Within r²SCAN ΔSCF on r²SCAN+rVV10 geometries, a C atom (bonded to H, 2 C and Zr; one of 5 alike) of intact adsorbed ZrCp(NMe2)3 on bare monoclinic HfO2(-111) (coverage 0.76 per nm²) (remark: not checked against measurements) is found to have a C 1s binding energy shift with respect to C bonded to H, 2 C and Zr in the free CpZr(NMe2)3 molecule of -0.07 eV, an initial-state part of the C 1s shift (relative to C bonded to H, 2 C and Zr in gaseous ZrCp(NMe2)3) of 0.84 eV and a final-state (screening) part of the C 1s shift (relative to C bonded to H, 2 C and Zr in gaseous ZrCp(NMe2)3) of -0.91 eV.
A C atom (in a molecule with no bond to the surface; bonded to 3 H and C; one of 3 alike) of intact adsorbed tBuOH on SiO2(101) (α-cristobalite, single SiOH: 4.9 nm⁻²) (coverage 0.61 per nm²) was studied in r²SCAN ΔSCF on r²SCAN+rVV10 geometries (remark: not checked against measurements), where its core-level C 1s binding-energy shift (relative to C bonded to 3 H and C in gaseous tBuOH) equals 0.14 eV, its initial-state part of the C 1s shift (relative to C bonded to 3 H and C in gaseous tBuOH) equals 0.71 eV and its final-state (screening) part of the C 1s shift (relative to C bonded to 3 H and C in gaseous tBuOH) equals -0.57 eV.
A C atom (bonded to 3 Si at 1.78 to 1.81 Å; 2.0 Å from the defect's centre; 5.4 Å into the 4H-SiC from the interface) at a Si vacancy (charge -2; spin moment 2 μB; 3.8 Å into the 4H-SiC from the interface) in a stack of SiO2 on 4H-SiC(11-20) was studied in r²SCAN ΔSCF on HSE06 geometries (remark: atoms' shifts narrowly missed their lab check; one small model of the interface; the mean of any spin-split line), where its C 1s core-level shift relative to the mean binding energy inside defect-free 4H-SiC equals -2.54 eV.
A C atom (bonded to 3 F, and to Ru of the surface) of intact adsorbed CF3 on H_fcc/Ru(0001) at θ_H = 1 (coverage 0.99 per nm²) was studied in PBEsol ΔSCF on r²SCAN+rVV10 geometries (remark: not checked against measurements; at best metastable, as a reacted form is lower), where its C 1s BE shift from C with 4 bonded H neighbors in CH4 vapor (WF of the adsorbate-free surface added) equals 3.53 eV.
Within RPBE ΔSCF on r²SCAN+rVV10 geometries, a C atom (in CH3O; bonded to 3 H and O) of reacted MeOH (split into CH3O (on Ti) and H (on Ti)) on bare Ti(0001) surface (coverage 0.84 per nm²) (remark: not checked against measurements; other products may be lower) is found to have a core-level C 1s binding-energy shift (relative to C bonded to 3 H and O in gaseous MeOH, after adding the adsorbate-free surface's work function) of -1.74 eV.
Within PBEsol ΔSCF on r²SCAN+rVV10 geometries, a C atom (bonded to 3 H and Al; one of 3 alike) of intact adsorbed AlMe3 on amorphous Si3N4 with surface densities of 4.3 F per nm² and 4.3 NH per nm² (coverage 0.86 per nm²) (remark: not checked against measurements; one small patch, and a learned potential made the glass; the surface is metastable, as it has a lower form) is found to have a C 1s core-electron binding energy shift (ΔCEBE) relative to C attached to 3 H and Al in an isolated Al(CH3)3 molecule of -1.97 eV.
Within r²SCAN ΔSCF on r²SCAN+rVV10 geometries, a C atom (bonded to 3 H and N; C-N 1.47 Å; one of 2 alike) of intact adsorbed ZrCp(NMe2)3 on Si(100)-(2×1), with one F on each dimer atom (coverage 0.85 per nm²) (remark: not checked against measurements; at best metastable, as a reacted form is lower) is found to have a C 1s binding energy shift with respect to C bound to 3 H and one N in gas-phase CpZr(NMe2)3 of 0.52 eV, an initial-state part of the C 1s shift (relative to C bonded to 3 H and N in gaseous ZrCp(NMe2)3) of 2.12 eV and a ΔE_FS(C 1s) relative to C bonded to 3 H and N in gaseous CpZr(NMe2)3 of -1.60 eV.
A C atom (bonded to 3 F and C; one of 2 alike) of intact adsorbed hexafluoroacetylacetone (enol) on pristine AlN(10-10) (coverage 1.08 per nm²) was studied in PBEsol ΔSCF on r²SCAN+rVV10 geometries (remark: not checked against measurements; at best metastable, as a reacted form is lower; less sure, as electrons probably drifted into a level that the hole pulls down), where its C 1s core-level shift relative to C bonded to 3 F and C in gas-phase Hhfac, averaged over 2 such atoms equals -1.62 eV.
Within PBEsol ΔSCF on r²SCAN+rVV10 geometries, a C atom (in C2H6In; bonded to 3 H and In; one of 2 alike) of the adsorbed product of the step N-H* + InMe3 → N-InMe2* + CH4 on TiN(111) with a full NH adlayer extending the nitrogen sublattice (coverage 1.08 per nm²) (remark: not checked against measurements; an idealized termination; the product may have lower forms; the hole is probably overscreened in this small cell) is found to have a C 1s CLS (ref.: C bonded to 3 H and In in InMe3 gas, WF of adsorbate-free surface added) of -2.35 eV.
A C atom (bonded to O and 2 C, and to Co of the surface; one of 2 alike) of intact adsorbed acetylacetone (enol) on bare Co(0001) surface (coverage 1.19 per nm²) was studied in RPBE ΔSCF on r²SCAN+rVV10 geometries (remark: not checked against measurements), where its core-level C 1s binding-energy shift (relative to C bonded to O and 2 C in gaseous Hacac, C-O 1.25 Å, C-C 1.43 to 1.50 Å, after adding the adsorbate-free surface's work function) equals -2.46 eV.
Within PBEsol ΔSCF on r²SCAN+rVV10 geometries, a C atom (bonded to 3 C, and to Rh of the surface) of intact adsorbed Ru(EtCp)2 on bare Rh(111) surface (coverage 1.01 per nm²) (remark: not checked against measurements; partly dissociated, with a bond stretched by over 18%) is found to have a core-level C 1s binding-energy shift (relative to C bonded to 3 C and Ru in gaseous Ru(EtCp)2, after adding the adsorbate-free surface's work function) of -0.37 eV.
A C atom (in C4H12N2Sn; bonded to 3 H and N; one of 4 alike) of the adsorbed product of the step O-H* + O-Sn(NMe2)3* → (O)2Sn(NMe2)2* + HNMe2 (earlier: Sn(NMe2)4 binds at O-H and loses NMe2 as HNMe2) on amorphous InGaZnO4 with a surface OH density of 6.9 nm⁻² (coverage 0.86 per nm²) was studied in r²SCAN ΔSCF on r²SCAN+rVV10 geometries (remark: not checked against measurements; one small patch, and a learned potential made the glass; the surface is metastable, as it has a lower form; the product may have lower forms), where its ΔBE(C 1s) relative to C bound to 3 H and N in TDMASn vapor equals -1.02 eV, its initial-state shift ΔE_init(C 1s) relative to C bonded to 3 H and N in a free Sn(NMe2)4 molecule equals -0.24 eV and its final-state (screening) part of the C 1s shift relative to C bonded to 3 H and N in gaseous Sn(NMe2)4 equals -0.78 eV.
Within r²SCAN ΔSCF on r²SCAN+rVV10 geometries, a C atom (bonded to 3 H and C) of intact adsorbed EtCOOH on Ir(111), with a quarter layer of O in fcc hollows (2×2) (coverage 0.98 per nm²) (remark: not checked against measurements; at best metastable, as a reacted form is lower; the hole is probably overscreened in this small cell) is found to have a C 1s CLS (reference: C bonded to 3 H and C in gas-phase C2H5CO2H, work function φ of the adsorbate-free surface added) of -0.48 eV and a final-state (screening) part of the C 1s shift (relative to C bonded to 3 H and C in gaseous EtCOOH, after adding the adsorbate-free surface's work function) of -1.43 eV.
Within r²SCAN ΔSCF on r²SCAN+rVV10 geometries, a C atom (bonded to H, 2 C and Hf; one of 8 alike) of intact adsorbed Hf(MeCp)2Me(OMe) on surface-hydroxylated m-ZrO2(-111) (4.5 OH_br/nm²) (coverage 0.75 per nm²) (remark: not checked against measurements) is found to have a core-level C 1s binding-energy shift (relative to C bonded to H, 2 C and Hf in gaseous Hf(MeCp)2Me(OMe), a mean over 8 such atoms) of -0.67 eV, an initial-state part of the C 1s shift (relative to C bonded to H, 2 C and Hf in gaseous Hf(MeCp)2Me(OMe), a mean over 8 such atoms) of 0.30 eV and a final-state (screening) part of the C 1s shift (relative to C bonded to H, 2 C and Hf in gaseous Hf(MeCp)2Me(OMe), a mean over 8 such atoms) of -0.97 eV.
A C atom (in C4H10Al; bonded to 3 H and C; one of 2 alike) of reacted AlEt3 (split into C4H10AlCl (with Cl from the slab, with no bond to the surface) and C2H5 (on Si)) on Si0.5Ge0.5(100)-(2×1), with one Cl on each dimer atom (coverage 0.82 per nm²) was studied in PBEsol ΔSCF on r²SCAN+rVV10 geometries (remark: not checked against measurements; one random arrangement of the alloy; other products may be lower), where its C 1s BE shift from gas-phase Et3Al (reference atom: C bonded to 3 H and C) equals -1.19 eV.
Within r²SCAN ΔSCF on r²SCAN+rVV10 geometries, a C atom (bonded to 4 C) of intact adsorbed dicobalt hexacarbonyl tert-butylacetylene on clean C54 TiSi2(001) surface (coverage 0.64 per nm²) (remark: not checked against measurements; the thin slab distorts; the surface is metastable, as it has a lower form; partly dissociated, with a bond stretched by over 18%; a charge-transfer final state, so the main line may lie higher) is found to have a core-level C 1s binding-energy shift (relative to C bonded to 4 C in gaseous CCTBA, after adding the adsorbate-free surface's work function) of -2.24 eV and a final-state (screening) part of the C 1s shift (relative to C bonded to 4 C in gaseous CCTBA, after adding the adsorbate-free surface's work function) of -1.47 eV.